Calculated properties

AuCdSn (F-43m, #216) by DFT-r2SCAN -> reflectivity R(λ = 589 nm) 58.32 %, optical constant n at 589 nm 4.007, optical constant k at λ = 589 nm 3.659, optical constant n at 193 nm 0.723, optical constant k at λ = 193 nm 1.618
Co2CrGe Heusler alloy, -1.5% equibiaxial strain in (110) by MVS -> magnetization M 1.01 μB/atom
C26H10F4S4 (P2_1/c, #14), P = 2 GPa by r2SCAN+D3(BJ) -> unit-cell parameter a 3.597 angstrom, lattice constant b 12.04 angstrom, c-axis lattice parameter 20.93 angstrom, ρ 1.958 g/cm^3, mean nearest-neighbour distance 1.269 angstrom, minimum first-shell coordination distance d_min of S 1.701 angstrom
CrPd6W (Pmm2, #25) by DFT-HSE06 -> magnetization M 0.02 μB/atom
MgMnO6Te (P312, #149), P = 4 GPa by DFT-r2SCAN (remark: not the ground state) -> conduction-band effective mass 1.04 mₑ
Au3C6LiNa2 (R32, #155) by DFT-PBEsol -> energy at which optical absorption first reaches 10 per micrometre 2.416 eV, optical constant n at 589 nm 2.722, optical constant n at 193 nm 1.347, optical constant k at λ = 193 nm 0.617
Pb2AlBiO6 (Fm-3m) by DFT-HSE06 -> mean atomic volume 12.7 Å³ per atom
PdCu4Ga (F-43m) by MACE-MPA-0 (machine-learned potential) -> mean atomic volume 13.3 Å³ per atom
MgCd4S3Te2 (R3m), +3% uniaxial strain along [0001] by DFT-HSE06 -> calculated smallest valence-to-conduction band gap at the same k-point 0.842 eV, energy difference ΔE with respect to the unstrained lattice 4.952 meV/atom, tension-positive uniaxial stress 1.967 GPa
Cu4Cl2IBr (I-4) by DFT (LDA) -> hole effective mass m_h* harmonically averaged over directions 0.635 mₑ
BaCa2ZnSi2O8 (P-3m1) by DFT-PBEsol -> heat of formation -2.85 eV per atom
As2BiCa4Mg2Sb (Cm, #8) by vdW-DF3-opt1 -> calculated E_g 0.93 eV
BiTh (R-3m, #166) by DFT (LDA) -> mean density of states in a window of roughly ±0.2 eV centred on E_F 1.068 states/eV per atom, ⟨v_F⟩ 5.411 10⁵ m/s
wurtzite-stannite Cu2MgSe4Si, +3% equibiaxial strain in (010) by LMBJ -> calculated E_g 1.46 eV
Mg4Pt3Zn (P4/mmm, #123) by vdW-DF-cx -> calculated E_g 0.00 eV
A15 AuNb3, +1.5% [001] uniaxial strain by PET-OMat-S (machine-learned potential) -> energy difference ΔE with respect to the unstrained lattice 2.592 meV/atom, tension-positive uniaxial stress 3.123 GPa